Simulation summary

crystal & symmetry & case & theory & remark & result \\
\hline
LaB2 & P6/mmm & +3% biaxial strain in the (11-20) plane & PET-MAD-S 1.6 (machine-learned potential) & - & elastic strain energy 17.52 meV atom⁻¹; average in-plane stress (tensile positive) 5.924 GPa \\
ordered W$_{0.5}$Mo$_{0.5}$Se$_2$ & Pmma & (100) biaxial strain, ε = +3% & PBE+D3(BJ) & - & elastic strain energy 23.27 meV atom⁻¹; average in-plane stress (tensile positive) 6.083 GPa \\
Cu2ZnSnSe4 & I-42m & +1.5% biaxial strain in the (001) plane & MACE-MPA-0 (machine-learned potential) & - & elastic strain energy 1.958 meV atom⁻¹; average in-plane stress (tensile positive) 0.866 GPa \\
perovskite-type LaRh$_3$B & - & +0.75% [001] uniaxial strain & MACE-MPA-0 (machine-learned potential) & - & elastic strain energy 0.513 meV atom⁻¹; uniaxial stress (tension positive) 1.391 GPa \\
SnGeSi8 & R3m & +0.75% biaxial strain in the (0001) plane & PET-OMAD-S (machine-learned potential) & - & elastic strain energy 1.262 meV atom⁻¹; average in-plane stress (tensile positive) 1.232 GPa \\
rock-salt sodium fluoride & Fm$\bar{3}$m & biaxially strained by +1.5% in the (111) plane, cell otherwise fixed & LDA & - & elastic strain energy 1.987 meV atom⁻¹; average in-plane stress (tensile positive) 1.817 GPa \\
GaAlO$_3$ (gallium aluminum oxide) & R$\bar{3}$ & -2% [11$\bar{2}$0] uniaxial strain & PBE & - & elastic strain energy 3.730 meV atom⁻¹; uniaxial stress (tension positive) -6.342 GPa \\
α-germanium telluride & R3m & (0001) biaxial strain, ε = +0.8% & PBEsol & - & elastic strain energy 0.976 meV atom⁻¹; average in-plane stress (tensile positive) 0.787 GPa \\
B3 aluminum phosphide & - & +0.8% [110] uniaxial strain & PET-OMAD-S (machine-learned potential) & - & elastic strain energy 0.412 meV atom⁻¹; uniaxial stress (tension positive) 0.859 GPa \\
wurtzite cadmium sulphide & P6$_3$mc & -2.4% [11$\bar{2}$0] uniaxial strain & SevenNet-l3i5 (machine-learned potential) & - & elastic strain energy 2.043 meV atom⁻¹; uniaxial stress (tension positive) -1.034 GPa \\
Pt4GeSi3 & Pm & -0.8% uniaxial strain along [010] & CHGNet 0.3.0 (machine-learned potential) & doubtful: it relaxed to a cell whose proportions differ from the given one's by over 8% & elastic strain energy -0.455 meV atom⁻¹; uniaxial stress (tension positive) -0.243 GPa \\
ordered In$_{0.75}$Ga$_{0.25}$Se & Pm & uniaxial strain ∥ [100]: -3.6%, transverse dimensions constant & PET-OMat-S+D3(BJ) (machine-learned potential) & - & elastic strain energy 8.056 meV atom⁻¹; uniaxial stress (tension positive) -2.635 GPa \\
kesterite CZTS & - & biaxially strained by +1.6% in the (001) plane, cell otherwise fixed & MACE-MPA-0 (machine-learned potential) & - & elastic strain energy 4.278 meV atom⁻¹; average in-plane stress (tensile positive) 2.020 GPa \\
Cu$_2$ZnSnSSe$_3$ & Cm & biaxially strained by +3% in the (001) plane, cell otherwise fixed & PBE+D3 & - & elastic strain energy 16.40 meV atom⁻¹; average in-plane stress (tensile positive) 3.735 GPa \\
Au-In-Sn compound AuIn$_2$Sn$_2$ & C2/c & +1.2% [001] uniaxial strain & PBE & doubtful & elastic strain energy 0.315 meV atom⁻¹ \\
ordered W$_{0.5}$Mo$_{0.5}$O$_3$ & - & sheet, isotropic in-plane strain of -0.75% & RPBE & - & elastic strain energy 1.112 meV atom⁻¹; mean normal membrane stress (tension positive) -1.316 N/m \\
TlGaPAs & Pmm2 & biaxially strained by +1.5% in the (001) plane, cell otherwise fixed & PBE & - & elastic strain energy 4.298 meV atom⁻¹; average in-plane stress (tensile positive) 1.716 GPa \\
Hf$_5$NbN$_6$ (hafnium niobium nitride) & C2/m & +1% [100] uniaxial strain & MACE-MPA-0 (machine-learned potential) & - & elastic strain energy 1.099 meV atom⁻¹; uniaxial stress (tension positive) 2.980 GPa \\
In2NAs & R3m & +1% biaxial strain in the (11-20) plane, other dimensions held & SevenNet-l3i5 (machine-learned potential) & - & elastic strain energy 2.137 meV atom⁻¹; average in-plane stress (tensile positive) 1.538 GPa \\
VWN$_2$ (vanadium tungsten nitride) & Imm2 & (010) biaxial strain, ε = -2% & PET-OMAD-S (machine-learned potential) & - & elastic strain energy 14.54 meV atom⁻¹; average in-plane stress (tensile positive) -13.12 GPa \\
NbVO5 & Cm & +2.25% shear strain between [010] and [100] & PET-OMat-S+D3(BJ) (machine-learned potential) & - & elastic strain energy 0.481 meV atom⁻¹; shearing stress 0.494 GPa \\
FePTe$_3$ & - & sheet, uniaxial strain ε$_{yy}$ = +1%, y in-plane and ⊥ shortest lattice vector & LDA & - & elastic strain energy 0.786 meV atom⁻¹; σ$_{2D}$ (uniaxial, tensile positive) 0.670 N/m; electronic DOS in a window of about ±0.2 eV centered on the Fermi energy 0.479 states/eV per atom \\
HfZr$_3$CN$_3$ & P3m1 & [1$\bar{1}$00], [0001] shear strain component = +1.5% & SevenNet-0 (machine-learned potential) & - & elastic strain energy 0.788 meV atom⁻¹; shearing stress 1.355 GPa \\
Ga$_6$TeSe$_2$S$_3$ & - & sheet, uniaxial strain of +1.6% parallel to the shortest primitive vector, no Poisson relaxation & r²SCAN & - & elastic strain energy 1.634 meV atom⁻¹; σ$_{2D}$ (uniaxial, tensile positive) 1.214 N/m \\
MoSeS (molybdenum sulfide selenide) & P$\bar{3}$m1 & -1.5% [11$\bar{2}$0] uniaxial strain & rev-vdW-DF2 & - & elastic strain energy 2.750 meV atom⁻¹; uniaxial stress (tension positive) -2.986 GPa \\
Ti$_{2}$NiMnO$_{6}$ & R3 & +1.12% shear strain between [11-20] and [0001] & rigid-ion Morse (force field) & - & elastic strain energy 0.229 meV atom⁻¹; shearing stress 0.613 GPa \\
MgZnSi$_2$O$_6$ & R3 & uniaxial strain ∥ [11$\bar{2}$0]: -3.6%, transverse dimensions constant & PBEsol & - & elastic strain energy 16.41 meV atom⁻¹; uniaxial stress (tension positive) -16.76 GPa \\
NbOBrI & - & sheet, isotropic in-plane strain of +3% & MACE-MPA-0+D3(BJ) (machine-learned potential) & - & elastic strain energy 17.95 meV atom⁻¹; mean normal membrane stress (tension positive) 2.540 N/m \\
BiTaTe4 & Pmn21 & +1.6% biaxial strain in the (001) plane, other dimensions held & PBE+D3(BJ) & - & elastic strain energy 3.555 meV atom⁻¹; average in-plane stress (tensile positive) 1.274 GPa \\
ordered PdGe$_{0.5}$Si$_{0.5}$ & Pmn2$_1$ & biaxially strained by -3% in the (010) plane, cell otherwise fixed & PET-OMAD-S (machine-learned potential) & - & elastic strain energy 29.84 meV atom⁻¹; average in-plane stress (tensile positive) -11.43 GPa \\
HfSSe & P3m1 & [1$\bar{1}$00], [11$\bar{2}$0] shear strain component = +4.5% & PET-MAD-S 1.6+D3(BJ) (machine-learned potential) & - & elastic strain energy 7.710 meV atom⁻¹; shearing stress 2.309 GPa \\
ZrNbTi$_2$O$_8$ (zirconium niobium titanium oxide) & C222 & biaxially strained by +2.4% in the (010) plane, cell otherwise fixed & MACE-MPA-0 (machine-learned potential) & - & elastic strain energy 15.52 meV atom⁻¹; average in-plane stress (tensile positive) 7.388 GPa \\